DFT results

- InGaZnO$_{4}$ (amorphous), Zn atom (bonded to 4 O; 2.99 Å from the defect) at an O vacancy (charge +2; the missing O was bonded to 1 In, 1 Ga and 1 Zn; nearest metals In at 1.7 Å, Zn at 2.1 Å, Zn at 3.0 Å, Ga at 3.1 Å and Ga at 3.4 Å): HSE06 on r2SCAN geometries (remark: such values missed their lab check; a learned potential made the glass; includes a lasting rearrangement of the glass) ⁶⁷Zn NQCC (C_Q) 22.7 MHz